Q: What does DFT-r2SCAN give for SnK2F6 (space group #136)?
A: The principal component of the electric field gradient at the potassium site is 1.04 ×10²¹ V/m², the asymmetry parameter η of the K EFG tensor is 0.89, the magnitude of e²qQ/h at the K site is 1.52 MHz, the highest K NQR frequency is 0.853 MHz, the principal component of the electric field gradient at the tin site is 2.57 ×10²¹ V/m² and the asymmetry parameter η of the Sn EFG tensor is 0.56.

Task: estimate the DFT-r2SCAN result for Sr2Pd4As3P (space group P-4m2).
Answer: principal component of the electric field gradient at the strontium site -0.31 ×10²¹ V/m², asymmetry parameter η of the Sr EFG tensor 0.26, magnitude of e²qQ/h at the Sr site 2.26 MHz, highest Sr NQR frequency 0.374 MHz, principal component of the electric field gradient at the phosphorus site -4.67 ×10²¹ V/m² and asymmetry parameter η of the P EFG tensor 0.00